Computed values

Cs2Te3 (Cmc21) / r2SCAN+rVV10 / shear modulus G: 8 GPa / E-modulus: 20 GPa
Heusler SnZrRu2 / DFT (r2SCAN) / shear modulus G: 115 GPa / E-modulus: 291 GPa
Bi2GeS4 (R-3m) / r2SCAN+rVV10 / bulk elastic modulus: 40 GPa
Al6Au2Pt (I4/mcm) / DFT (r2SCAN) / crystallographic density Dx: 8.22 g/cm^3 / formation energy ΔEcp relative to the most competing phases: 302 meV per atom / cohesive energy: 4.13 eV atom⁻¹ / density of states at the Fermi level: 0.39 per eV per atom
TiHf2GeO8 (I-4) / DFT (r2SCAN) / bulk elastic modulus: 230 GPa
Al2MgSiAs4 (Pmn21), (120) face / DFT (r2SCAN) / specific surface energy: 0.72 J/m2
CrNbO4 (P2/c), (010) surface / r2SCAN+U / specific surface energy: 1.45 J/m2
Nd2Ti2O7 (P21) / hybrid DFT (HSE06) (remark: 4f levels left out) / calculated smallest direct band-gap energy Eg,dir: 4.55 eV
AgBi3O6 (P21/c), (100) surface / DFT (r2SCAN) / specific surface energy: 0.55 J/m2
Ti2Zr6Pb16Ba9O25Se2S14 (Fmm2) / DFT (r2SCAN) / calculated smallest direct band-gap energy Eg,dir: 0.71 eV
aluminium nitride (P3m1) / DFT (r2SCAN) / static εr: 8.1 [observed: AlN (P63mc): static permittivity = 8.8 (at 10 GHz)]
Ir2PrSi2 (Pnma) / DFT (r2SCAN) / crystallographic density Dx: 10.34 g/cm^3 / formation energy ΔEcp relative to the most competing phases: 164 meV per atom / density of states at the Fermi level: 0.60 per eV per atom